First-principles data

compound, space group, functional, result, measured
Zr2NbIn, P4/mmm, PET-OMAD-S (machine-learned potential), Voigt–Reuss–Hill shear modulus 27.39 GPa; E_Hill 75.43 GPa; elastic stiffness c11 122.7 GPa; elastic stiffness c12 105.3 GPa; elastic stiffness c13 89.65 GPa; elastic stiffness c33 112.3 GPa, -
rock-salt cadmium(II) sulfide, -, hybrid DFT (HSE06), Voigt–Reuss–Hill shear modulus 37.70 GPa; E_Hill 97.89 GPa; elastic stiffness c11 132.5 GPa; elastic stiffness c12 55.06 GPa; elastic stiffness c44 37.05 GPa; Hill-averaged Poisson ratio 0.298, "CdS (P63mc): Young's modulus = 42 GPa; CdS (hexagonal, P63mc): shear modulus = 15 GPa (polycrystal, 293 K), Poisson's ratio = 0.38 (293 K, polycrystal average from single-crystal data)"
Ga2N8Sn3Zn3, "P-4, No. 81", DFT-PBEsol, Voigt–Reuss–Hill shear modulus 72.31 GPa; E_Hill 187.8 GPa; elastic stiffness c11 209.8 GPa; elastic stiffness c12 130.0 GPa; elastic stiffness c13 127.9 GPa, -
AgTe2Y, "P-42_1m, No. 113", PET-OMat-S (machine-learned potential), Voigt–Reuss–Hill shear modulus 19.95 GPa; E_Hill 50.97 GPa; elastic stiffness c11 57.78 GPa; elastic stiffness c12 27.50 GPa; elastic stiffness c13 30.21 GPa; elastic stiffness c33 52.33 GPa, -